DFT results

With rVV10, we obtain for a two-dimensional structure of PtVSe3Te in Pm (1 layer) (remark: doubtful) a WF of 5.14 eV.
With mBEEF, we obtain for Cs<sub>2</sub>GeCl<sub>5</sub>I in I4mm, tetragonal an average electron effective mass of 0.63 m₀.
With GW (G0W0 from HSE06), we obtain for a Bi-for-Ag substitution (site 1 of 2) in silver thioarsenate in Pmn2<sub>1</sub>, orthorhombic (1 in every 12 substituted) a calculated widest gap in the density of states around E<sub>F</sub> of 2.160 eV and a calculated occupied-unoccupied gap of 2.160 eV.
Calculations on the (100) surface of ZnSeF in C2 (17.0 Å film) with LDA yield a calculated direct band gap of 1.156 eV.
Calculations on a neutral La vacancy in LaYO3 in P3m1 (30-atom cell, from the pure elements) with WC (remark: doubtful: it includes the strain energy of another functional's geometry) yield an E<sub>f</sub> of 12.77 eV.
With BEEF-vdW, we obtain for a neutral Pt monovacancy (site 3 of 4) in Cu<sub>2</sub>Pt<sub>9</sub>Mo in P4/mmm, tetragonal (48 atoms per supercell) a density of states within about 0.4 eV of the Fermi energy of 0.975 states/eV per atom.
With r2SCAN+D3(BJ), we obtain for a sheet of Mo3Re2S10 in Cm (1 layer) a valence band maximum below the vacuum level of 4.60 eV.
With WC, we obtain for Nb<sub>3</sub>B<sub>2</sub> in P4/mbm, tetragonal a density of states within about 0.4 eV of the Fermi energy of 0.309 states/eV per atom.